DFT results

Sr2BeSi2O7 (space group P-421m); r²SCAN; ε_misfit on Si(001) (best match with symmetry retained) 1.6 %; area of the smallest cell lattice-matched to silicon (001) to within 2% 59 Å²; misfit strain for the best simple symmetry-preserving match to Si(001) 1.6 %; epitaxial strain on Si(001) (best simple match) 1.6 %
Y2ScAlO6 (space group P42); r²SCAN; ε_misfit on Si(001) (best match with symmetry retained) 0.4 %; area of the smallest cell lattice-matched to silicon (001) to within 2% 59 Å²; misfit strain for the best simple symmetry-preserving match to Si(001) 0.4 %; epitaxial strain on Si(001) (best simple match) 0.4 %
LaYScAlO6 (space group P42); r²SCAN; ε_misfit on Si(001) (best match with symmetry retained) 0.6 %; area of the smallest cell lattice-matched to silicon (001) to within 2% 59 Å²; misfit strain for the best simple symmetry-preserving match to Si(001) 0.6 %; epitaxial strain on Si(001) (best simple match) 0.6 %